Calculated properties

- ordered Mg0.25Zn0.75Se [P-43m], Y_Mg center, atomically ordered alloy: r2SCAN r_min(Y–Se), charge state q = +1 2.70 Å, magnitude of the Y displacement from its lattice site for defect charge +1 0.02 Å